Calculated properties

Compound  System  Method  Remark  Infrared intensity per cell for polarization perpendicular to the surface [km/mol]
bare Al(111)  band of the symmetric Si-C stretch of CH3 bonded to Si (one mode per cell) at the reacting site before the step SiMe3* → SiMe2* + Me* (earlier: SiMe3(NMe2) dissociates at its bond to NMe2), 1.1 nm² cell  rev-vdW-DF2  not checked against measurements  6.5